DFT results

compound  space group  case  method  remark  result
Hf2Y4As5P  #8  -  r2SCAN  -  V/N 22.4 Å^3/atom
Mg3IrCu2  P-3m1  -  SevenNet-l3i5 (machine-learned potential)  -  E_f -0.20 eV per atom
AlCuTi  #107  -  PBEsol  -  electronic DOS in a window of about ±0.4 eV centered on the Fermi energy 0.705 states/eV per atom
Hg4Cd4S5Te3  #6  Bi replacing Te (site 1 of 3), 1-in-6 replacement  r²SCAN+D3(BJ)  doubtful: the moment doesn't fit the electron count, so bands are partly filled on this k-mesh  cell spin magnetic moment 0.667 Bohr magnetons; largest on-site spin moment 0.174 Bohr magnetons